DFT results

| formula | symmetry | system | functional | result |
|---|---|---|---|---|
| InScN2 | P-4m2 | (001) plane strained biaxially by +1%, remaining dimensions unchanged | DFT (PBEsol) | mean nearest-neighbour distance 2.121 Å; minimum distance from N to its nearest neighbors 2.102 Å; largest N–ligand distance in the first coordination shell 2.177 Å |
| SrCd2Si2 | I4/mmm | on the lattice of SrCd2Ge2 | DFT (PBEsol) | mean nearest-neighbour distance 2.779 Å; average of the 5 shortest interatomic distances from the Si site 2.733 Å |